Calculated properties

GGA-PBE run on halite (common salt), neutral V_Cl defect, simulation box of 32 atoms finished: total magnetization of the cell = 1 Bohr magnetons, max. atomic spin moment ms = 0.131 Bohr magnetons
HSE06 run on Zn₂PI [R3m, No. 160], Ge_P defect, sublattice concentration 1/7 (remark: doubtful: a missing or small moment may come from starting with too little spin, or none) finished: total magnetization of the cell = 0.000 Bohr magnetons, max. atomic spin moment ms = 0.000 Bohr magnetons
LDA run on Ge3Si3N8 [Cc], B substituting for Ge (site 1 of 3), 1 in 6 (remark: doubtful) finished: total magnetization of the cell = 0.430 Bohr magnetons, max. atomic spin moment ms = 0.075 Bohr magnetons
r²SCAN run on Li₄Nb₃Mn₃Te₂O₁₆ [Cm, No. 8], neutral V_O defect (site 2 of 12), simulation box of 28 atoms (remark: not the ground state; doubtful: the moment doesn't fit the electron count, so bands are partly filled on this k-mesh) finished: total magnetization of the cell = 14.5 Bohr magnetons, max. atomic spin moment ms = 4.106 Bohr magnetons
HSE06 run on TiMo₂CrB₄ [Amm2, No. 38], neutral Nᵢ defect, simulation box of 24 atoms finished: total magnetization of the cell = 6.807 Bohr magnetons, max. atomic spin moment ms = 2.214 Bohr magnetons
GGA-PBE run on ordered Ga₀.₅Al₀.₅N [P3m1, No. 156], Mn_Al defect (site 1 of 2), sublattice concentration 1/8 (remark: doubtful) finished: total magnetization of the cell = 3.998 Bohr magnetons
GGA-PBEsol run on ZnSiO₃ (zinc metasilicate) [Imm2, No. 44], N_O defect (site 4 of 4), 16.7% N substitution finished: total magnetization of the cell = 1 Bohr magnetons, max. atomic spin moment ms = 0.460 Bohr magnetons
GGA-PBE run on ordered Al₀.₂₅Ga₀.₇₅As₀.₂₅P₀.₇₅ [R3m, No. 160], neutral Ga_P defect, simulation box of 32 atoms (remark: doubtful: the moment doesn't fit the electron count, so bands are partly filled on this k-mesh) finished: total magnetization of the cell = 0.858 Bohr magnetons, max. atomic spin moment ms = 0.108 Bohr magnetons
LDA run on CuPt-ordered InP₀.₅As₀.₅, Pb_In defect (next to 1 As and 3 P), sublattice concentration 1/14 (remark: doubtful) finished: total magnetization of the cell = 0.001 Bohr magnetons, max. atomic spin moment ms = 0.000 Bohr magnetons
GGA-PBEsol run on Fe₃Co₃Si₂ [R3m, No. 160], As_Si defect (next to 5 Co and 3 Fe), 25% As substitution finished: total magnetization of the cell = 21.3 Bohr magnetons, max. atomic spin moment ms = 2.697 Bohr magnetons
r²SCAN run on ordered W₀.₂₅Mo₀.₇₅S₂ [P6̄m2, No. 187], Br_S defect (site 4 of 4), sublattice concentration 1/24 (remark: doubtful: the moment doesn't fit the electron count, so bands are partly filled on this k-mesh) finished: total magnetization of the cell = 0.623 Bohr magnetons, max. atomic spin moment ms = 0.093 Bohr magnetons
GGA-PBEsol run on MnO (manganous oxide) [R3̄m, No. 166], neutral Liᵢ defect, simulation box of 28 atoms finished: total magnetization of the cell = 0.969 Bohr magnetons, max. atomic spin moment ms = 3.770 Bohr magnetons
r²SCAN+rVV10 run on LiH₂N [P4₂/ncm, No. 138], Mn_Li defect, 25% Mn substitution (remark: doubtful: the moment doesn't fit the electron count, so bands are partly filled on this k-mesh) finished: total magnetization of the cell = 4.391 Bohr magnetons, max. atomic spin moment ms = 3.950 Bohr magnetons
revPBE run on ordered In₀.₂₅Ga₀.₂₅Al₀.₅P [R3m, No. 160], neutral Ga_P defect (next to 3 Al and 1 Ga), simulation box of 32 atoms (remark: doubtful) finished: total magnetization of the cell = 0.113 Bohr magnetons, max. atomic spin moment ms = 0.014 Bohr magnetons
GGA-PBEsol run on chalcopyrite MgSiN2 [I-42d], Al substituting for Si, 12.5% Al (remark: doubtful: the moment doesn't fit the electron count, so bands are partly filled on this k-mesh) finished: total magnetization of the cell = 0.704 Bohr magnetons, max. atomic spin moment ms = 0.056 Bohr magnetons
LDA run on ordered Ge₀.₅Si₂.₅N₄ [Pm, No. 6], C_N defect (site 1 of 8), sublattice concentration 1/24 finished: total magnetization of the cell = 1 Bohr magnetons, max. atomic spin moment ms = 0.224 Bohr magnetons
GGA-PBEsol run on InAl2N3 [P3m1], neutral Al vacancy (site 4 of 4), 36-atom cell (remark: doubtful: the moment doesn't fit the electron count, so bands are partly filled on this k-mesh) finished: total magnetization of the cell = 2.75 Bohr magnetons, max. atomic spin moment ms = 0.419 Bohr magnetons
LDA run on ordered Cd₀.₅Mg₀.₅BrI [Pmm2, No. 25], Te_I defect (next to 2 Cd), sublattice concentration 1/8 (remark: doubtful) finished: total magnetization of the cell = 0.268 Bohr magnetons, max. atomic spin moment ms = 0.203 Bohr magnetons
HSE03 run on CaMgF₄ [P4/mmm, No. 123], Ag_Ca defect, sublattice concentration 1/4 finished: total magnetization of the cell = 1 Bohr magnetons
GGA-PBEsol run on hexagonal dilithium peroxide [P6₃/mmc, No. 194], neutral V_Li defect (site 2 of 2), simulation box of 32 atoms finished: total magnetization of the cell = 1 Bohr magnetons, max. atomic spin moment ms = 0.108 Bohr magnetons
HSE06 run on W2S3Se [P3m1], Bi substituting for W (next to 6 S), 1 in 8 (remark: doubtful) finished: total magnetization of the cell = 0.500 Bohr magnetons, max. atomic spin moment ms = 0.117 Bohr magnetons
GGA-PBEsol run on Al₃B₅N₈ [Cm, No. 8], neutral V_Al defect (site 1 of 3), simulation box of 32 atoms (remark: doubtful: the moment doesn't fit the electron count, so bands are partly filled on this k-mesh) finished: total magnetization of the cell = 1.125 Bohr magnetons, max. atomic spin moment ms = 0.408 Bohr magnetons
GGA-PBEsol run on K₂TaSbO₆ [P4/mmm, No. 123], N_O defect (next to 1 Sb and 1 Ta), 8.33% N substitution finished: total magnetization of the cell = 1 Bohr magnetons, max. atomic spin moment ms = 0.240 Bohr magnetons
LDA run on perovskite rubidium trifluoromanganate, neutral Hᵢ defect, simulation box of 30 atoms finished: total magnetization of the cell = 1 Bohr magnetons, max. atomic spin moment ms = 4.784 Bohr magnetons
GGA-PBE run on niobium iron antimonide half-Heusler, neutral V_Nb defect, simulation box of 24 atoms (remark: doubtful: the moment doesn't fit the electron count, so bands are partly filled on this k-mesh) finished: total magnetization of the cell = 1.123 Bohr magnetons, max. atomic spin moment ms = 0.381 Bohr magnetons
HSE06 run on Al3GaN4 [Pm-3m], S substituting for N (next to 6 Al), 1 in 16 (remark: doubtful) finished: total magnetization of the cell = 0.250 Bohr magnetons, max. atomic spin moment ms = 0.014 Bohr magnetons
rSCAN run on Al2PAs [R3m], Ge substituting for P, under +1.2% of biaxial strain in the (0001) plane ({111} on the underlying cubic axes), 1 in 7 (remark: doubtful) finished: total magnetization of the cell = 0.955 Bohr magnetons
r²SCAN run on LaN3O6 [R3m], Hf substituting for La, 1 in 5 finished: total magnetization of the cell = 1 Bohr magnetons, max. atomic spin moment ms = 0.055 Bohr magnetons
r²SCAN+rVV10 run on MoSTe [P3m1], N substituting for S (site 4 of 4), 25% N (remark: doubtful) finished: total magnetization of the cell = 0.285 Bohr magnetons, max. atomic spin moment ms = 0.088 Bohr magnetons
GGA-PBE run on ordered In₀.₅Al₀.₅N [P3m1, No. 156], neutral V_Al defect, simulation box of 36 atoms (remark: doubtful: the moment doesn't fit the electron count, so bands are partly filled on this k-mesh) finished: total magnetization of the cell = 2.866 Bohr magnetons, max. atomic spin moment ms = 0.226 Bohr magnetons
r²SCAN run on In2Sc2Cd2O7N [R3m], far pair finished: total magnetization of the cell = 2 Bohr magnetons, max. atomic spin moment ms = 0.599 Bohr magnetons
GGA-PBEsol run on TlGeF₃, Pb_Tl defect in a sheet, sublattice concentration 1/4 finished: total magnetization of the cell = 1 Bohr magnetons, max. atomic spin moment ms = 0.163 Bohr magnetons